Calculated properties

Compound & System & Theory & Remark & Result \\
\hline
bare Ru(0001) surface & reaction Ru(tmm)(CO)3 → C7H5O3Ru* + H* (by C-H scission; Ru(tmm)(CO)3 = tricarbonyl(trimethylenemethane)ruthenium) at a full inhibitor layer of diethyl disulfide (bound by Et2S2 → 2 C2H5S*; 2.5 per nm²), lateral cell area 1.57 nm², under 10 Pa of gas & transition-state theory on optB88-vdW//r²SCAN+rVV10 & not checked against measurements; an unconfirmed saddle; the inhibitors move aside, over an unknown barrier; with estimated vibrations & log10 of the rate constant of the reaction from the adsorbed state in s⁻¹ (250 °C) 3.7 \\
amorphous HfO2 with 6.7 OH/nm² & reaction O-H* + Hf(MeCp)2Me2 → O-Hf(MeCp)2Me* + CH4 (Hf(MeCp)2Me2 = dimethylbis(methylcyclopentadienyl)hafnium) at a full inhibitor layer of acetylacetone (enol) (bound by Hacac + OH* → C5H7O2* + H2O; 3.3 per nm²), lateral cell area 1.19 nm², under 10 Pa of gas & transition-state theory on ωB97M-V//r²SCAN+rVV10 & not checked against measurements; from a constrained structure, not a true saddle; one patch of a glass that a learned potential made; with estimated vibrations & log10 of the rate constant of the reaction from the adsorbed state in s⁻¹ (250 °C) -24.0 \\
amorphous MoO3 with 4.1 OH per nm² (a model of molybdenum's native oxide), carrying the product of O-H* + Ru(EtCp)(dmpd) → O-Ru(EtCp)* + Hdmpd & reaction Ru(EtCp)* + H2 → RuH* + EtCpH, lateral cell area 1.46 nm², under 10 Pa of gas & transition-state theory on rev-vdW-DF2//r²SCAN+rVV10 & not checked against measurements; from a constrained structure, not a true saddle; one patch of a glass that a learned potential made; the precursor's own reaction is doubtful; with estimated vibrations & log10 of the rate constant of the reaction from the adsorbed state in s⁻¹ (250 °C) 1.1 \\
amorphous SiO2 with 4.1 OH/nm² & reaction O-[C10H23Si]* + HfCp(NMe2)3 → O-Hf(C5H5)(NMe2)2* + [C10H23Si]NMe2 (HfCp(NMe2)3 = (cyclopentadienyl)tris(dimethylamido)hafnium) at a full inhibitor layer of (dimethylamino)dimethyl(octyl)silane (bound by SiMe2(nOct)(NMe2) + H* → SiC10H23* + C2H7N; 2.8 per nm²), less one molecule per cell,, lateral cell area 1.45 nm², under 10 Pa of gas & transition-state theory on optB88-vdW//r²SCAN+rVV10 & not checked against measurements; one patch of a glass that a learned potential made; the reference layer relaxed to a lower form; the slab has a lower form; with estimated vibrations & log10 of the rate constant of the reaction from the adsorbed state in s⁻¹ (250 °C) -19.1 \\
a-Al2O3 with 7.2 F/nm² & reaction F* + Hf(NEtMe)4 → NEtMe* + HfF(NEtMe)3 (Hf(NEtMe)4 = tetrakis(ethylmethylamido)hafnium), lateral cell area 2.22 nm², under 10 Pa of gas & transition-state theory on optB88-vdW//r²SCAN+rVV10 & r2SCAN+rVV10 missed its lab check on sticking probabilities; a lower path may exist; includes a rearrangement of the surface; one patch of a glass that a learned potential made; the saddle may be that of another motion; the slab has a lower form; with estimated vibrations & log10 of the rate constant of the reaction from the adsorbed state in s⁻¹ (250 °C) -12.6 \\
clean (100) surface of TiN & reaction [C4H9S]* + TiCl4 → Cl* + [C4H9S]TiCl3* at a full inhibitor layer of butanethiol (bound by BuSH → C4H9S* + ½ H2; 5.6 per nm²), lateral cell area 1.78 nm², under 10 Pa of gas & transition-state theory on optB88-vdW//r²SCAN+rVV10 & not checked against measurements; a higher saddle may lie on the way; from a constrained structure, not a true saddle; the reference layer relaxed to a lower form; the top may be a constrained point on the way into the layer; the top of the way in, as none of the reaction's own was located; with estimated vibrations & log10 of the rate constant of the reaction from the adsorbed state in s⁻¹ (250 °C) -15.7 \\
bare W(110) surface & reaction [C4H9S]* + AlMe2(OiPr) → Me* + [C4H9S]AlMe(OiPr) (AlMe2(OiPr) = isopropoxodimethylaluminium) at a full inhibitor layer of butanethiol (bound by BuSH → C4H9S* + ½ H2; 6.1 per nm²), less one molecule per cell,, lateral cell area 1.48 nm², under 10 Pa of gas & transition-state theory on rev-vdW-DF2//r²SCAN+rVV10 & not checked against measurements; from a constrained structure, not a true saddle; the reference layer relaxed to a lower form; with estimated vibrations & log10 of the rate constant of the reaction from the adsorbed state in s⁻¹ (250 °C) 1.3 \\
bare Co(0001) surface & reaction [C2H3O2]* + CoCp2 → C5H5* + [C2H3O2]Co(C5H5)* (CoCp2 = bis(cyclopentadienyl)cobalt) at a full inhibitor layer of acetic acid (bound by AcOH → C2H3O2* + ½ H2; 6.8 per nm²), lateral cell area 1.47 nm², under 10 Pa of gas & transition-state theory on rev-vdW-DF2//r²SCAN+rVV10 & not checked against measurements; a structure isn't fully relaxed; from a constrained structure, not a true saddle; its electronic state is in doubt; with estimated vibrations & log10 of the rate constant of the reaction from the adsorbed state in s⁻¹ (250 °C) -27.3 \\
H-terminated Si(100)-(2×1), one H per surface dimer atom & reaction Hf(OiPr)4 → HfC12H28O4(H)* (in which the surface's Si-H bond parts, with what it took from the surface in brackets; Hf(OiPr)4 = tetraisopropoxohafnium), lateral cell area 2.36 nm², under 10 Pa of gas & transition-state theory on rev-vdW-DF2//r²SCAN+rVV10 & this method missed its lab check on sticking probabilities; with estimated vibrations & log10 of the rate constant of the reaction from the adsorbed state in s⁻¹ (250 °C) 3.0 \\
Co native oxide surface model: wurtzite CoO(0001), 5.7 OH/nm², all bridging & reaction O-[C6H11]* + HfCl4 → O-HfCl3* + [C6H11]Cl at a full inhibitor layer of 3-hexyne (bound by hexyne + H* → C6H11*; 2.8 per nm²), lateral cell area 1.40 nm², under 10 Pa of gas & transition-state theory on rev-vdW-DF2//r²SCAN+rVV10 & not checked against measurements; from a constrained structure, not a true saddle; this method nearly closes the oxide's gap; with estimated vibrations & log10 of the rate constant of the reaction from the adsorbed state in s⁻¹ (250 °C) -16.2 \\
bare Cu(111) surface & reaction Ir(MeCp)(chd) → Ir(chd)* + MeCp* (Ir(MeCp)(chd) = (1,3-cyclohexadiene)(methylcyclopentadienyl)iridium) at a full inhibitor layer of aniline (bound by aniline → C6H6N* + ½ H2; 5.4 per nm²), less one molecule per cell,, lateral cell area 1.48 nm², under 10 Pa of gas & transition-state theory on optB88-vdW//r²SCAN+rVV10 & not checked against measurements; a surface atom is drawn up, over an unknown barrier; from a constrained structure, not a true saddle; the inhibitors move aside, over an unknown barrier; with estimated vibrations & log10 of the rate constant of the reaction from the adsorbed state in s⁻¹ (250 °C) -14.4 \\
amorphous InGaZnO4 with 6.9 OH/nm² & reaction [C6H6N]* + Ru(tmm)(CO)3 → [C6H6N]Ru(tmm)(CO)2* + CO (Ru(tmm)(CO)3 = tricarbonyl(trimethylenemethane)ruthenium) at a full inhibitor layer of aniline (bound by aniline + OH* → C6H6N* + H2O; 4.3 per nm²), lateral cell area 1.16 nm², under 10 Pa of gas & transition-state theory on HSE06-D3(BJ)//r²SCAN+rVV10 & not checked against measurements; from a constrained structure, not a true saddle; one patch of a glass that a learned potential made; the slab has a lower form; with estimated vibrations & log10 of the rate constant of the reaction from the adsorbed state in s⁻¹ (250 °C) -28.4 \\
amorphous Ta2O5 with 4.7 OH/nm² & reaction O-H* + Ru(cymene)(chd) → O-Ru(chd)(cymene·H)* (Ru(cymene)(chd) = (1,3-cyclohexadiene)(p-cymene)ruthenium), lateral cell area 1.27 nm², under 10 Pa of gas & transition-state theory on ωB97M-V//r²SCAN+rVV10 & r2SCAN+rVV10 missed its lab check on sticking probabilities; a lower path may exist; one patch of a glass that a learned potential made; the slab has a lower form; with estimated vibrations & log10 of the rate constant of the reaction from the adsorbed state in s⁻¹ (250 °C) -4.7 \\
amorphous Si3N4 with 4.3 NH2 and 4.3 NH per nm² & reaction N-H* + Ru(tmm)(CO)3 → N-Ru(CO)3(tmm·H)* (Ru(tmm)(CO)3 = tricarbonyl(trimethylenemethane)ruthenium) at a full inhibitor layer of octylphosphonic acid (bound by OctPO3H2 + NH2* → PC8H18O3* + NH3; 4.3 per nm²), less one molecule per cell,, 1.16 nm² cell, gas at 10 Pa & transition-state theory on ωB97M-V//r²SCAN+rVV10 & not checked against measurements; a lower path may exist; energies may be too low, as the slab itself rearranged; from a constrained structure, not a true saddle; its edge-sharing tetrahedra may be unusually reactive; one patch of a glass that a learned potential made; the reference layer relaxed to a lower form; the slab has a lower form; with estimated vibrations & log10 of the rate constant of the reaction from the adsorbed state in s⁻¹ (250 °C) -44.4 \\
Cl/Si0.5Ge0.5(100)-(2×1) (two Cl per dimer, one on each atom) & reaction Si3H8 → SiH(SiH3)2* + H*, lateral cell area 1.22 nm², under 10 Pa of gas & transition-state theory on optB88-vdW//r²SCAN+rVV10 & r2SCAN+rVV10 missed its lab check on sticking probabilities; one random arrangement of the alloy; with estimated vibrations & log10 of the rate constant of the reaction from the adsorbed state in s⁻¹ (250 °C) -4.0 \\
hydroxylated m-ZrO2(-111) surface (4.5 bridging OH/nm²) & reaction O-H* + MoO2Cl2 → O-MoO2Cl* + HCl at a full inhibitor layer of (dimethylamino)trimethylsilane (bound by SiMe3(NMe2) + H* → SiC3H9* + C2H7N; 3.0 per nm²), lateral cell area 1.33 nm², under 10 Pa of gas & transition-state theory on ωB97M-V//r²SCAN+rVV10 & not checked against measurements; from a constrained structure, not a true saddle; the top may be a constrained point on the way into the layer; with estimated vibrations & log10 of the rate constant of the reaction from the adsorbed state in s⁻¹ (400 °C) 2.5 \\
bare Mo(110) surface & reaction InCp → In* + C5H5* (InCp = (cyclopentadienyl)indium) at a full inhibitor layer of butanethiol (bound by BuSH → C4H9S* + ½ H2; 5.9 per nm²), lateral cell area 1.54 nm², under 10 Pa of gas & transition-state theory on optB88-vdW//r²SCAN+rVV10 & not checked against measurements; a higher saddle may lie on the way; from a constrained structure, not a true saddle; other bonds change too; the inhibitors move aside, over an unknown barrier; the top may be a constrained point on the way into the layer; with estimated vibrations & log10 of the rate constant of the reaction from the adsorbed state in s⁻¹ (250 °C) -13.7 \\